- tetragonal As4 Au1 La2 Ni3 in P-4m2, no. 115: r2SCAN meta-GGA ε_1 at 633 nm 2.4, imaginary part of the dielectric constant at a wavelength of 633 nm 16
- hexagonal Ir1 Sb2 Sr6 in P-62m, no. 189, 193Ir Mössbauer spectrum: r²SCAN+rVV10 Ir Mössbauer isomer shift with respect to iridium metal 1.38 mm/s
- cubic Ga3 Ir1 Sc1 in Pm-3m, no. 221: r2SCAN meta-GGA Sc 3d orbital occupancy per atom 2.0, occupied Sc 3d band center relative to the Fermi level -2.64 eV, Ir 5d orbital occupancy per atom 8.0, occupied Ir 5d band center relative to the Fermi level -3.45 eV, Ga 4s orbital occupancy per atom 1.1, occupied Ga 4s band center relative to the Fermi level -7.31 eV
- NaEuP3O9 in P-1: r2SCAN meta-GGA Eu quadrupolar coupling magnitude 275 MHz, highest ν_NQR(Eu) 81.0 MHz